Calculated properties

ordered MoS1.5Se0.5 in P2_1/m, -2.4% biaxial strain in the (001) plane by r²SCAN+D3(BJ) → energy relative to the unstrained cell 19.57 meV/atom, mean in-plane stress, positive in tension -7.106 GPa
Se in P3_121, +1.5% uniaxial strain along [0001], other dimensions held by r²SCAN+D3(BJ) (remark: doubtful: it relaxed to a cell whose proportions differ from the given one's by over 8%) → hole mass (harmonic mean over directions) 0.407 m_e, energy relative to the unstrained cell 1.686 meV/atom, uniaxial stress, positive in tension 1.321 GPa; vs experimental value: unstrained Se (trigonal, P3121): hole mass 1.4 m_e (density-of-states)
ordered Ge1.5Si1.5N4 in P-6, +0.8% biaxial strain in the (11-20) plane by PET-OMat-S (machine-learned potential) → energy relative to the unstrained cell 1.825 meV/atom, mean in-plane stress, positive in tension 3.094 GPa
TiSeTe, ultrathin sheet, on the lattice of HfSeTe by DFT-PBEsol → computed band gap 0.00 eV
Mo3ReS5Se3 in Pm, +0.75% biaxial strain in the (001) plane by optB86b-vdW → density of states within about 0.4 eV of the Fermi level 0.270 states/eV per atom
VTaNbC3 in P3m1 by DFT-PBEsol → volume 10.3 Å³/atom
Cu2CoRu in Fm-3m by DFT-PBE → net moment 0.76 μB/atom
Rh2O3(II)-type In2O3, +1.5% biaxial strain in the (001) plane by MACE-MPA-0 (machine-learned potential) → energy relative to the unstrained cell 4.671 meV/atom, mean in-plane stress, positive in tension 3.824 GPa
NiPt2Co in P3m1, +1.5% biaxial strain in the (0001) plane by EAM (force field) → energy relative to the unstrained cell 5.781 meV/atom, mean in-plane stress, positive in tension 4.666 GPa
ordered Cs0.5Rb0.5SnCl3 in P4/mmm by DFT-PBEsol → hole mass (harmonic mean over directions) 0.060 m_e
ordered Si0.5Ge0.5O2 in Cmmm by SevenNet-0 (machine-learned potential) → volume 8.9 Å³/atom
AgLi5O2S in P4/mmm, -1.5% uniaxial strain along [100] by DFT-PBEsol → computed band gap 2.46 eV
Ti3Bi4O12 in C2/m, -0.8% biaxial strain in the (001) plane by DFT-PBE → computed smallest direct gap 2.384 eV
ordered K0.5Na0.5Pt2Se1.5S1.5 in Cm, -1.6% biaxial strain in the (001) plane by DFT-PBE → energy relative to the unstrained cell 4.048 meV/atom, mean in-plane stress, positive in tension -1.583 GPa
AuRb in Pm-3m, +1.5% biaxial strain in the (001) plane by DFT-PBE → energy relative to the unstrained cell 1.127 meV/atom, mean in-plane stress, positive in tension 0.348 GPa
Hg2MgSeTe2 in P3m1 by revPBE+D3 → energy of formation -0.39 eV/atom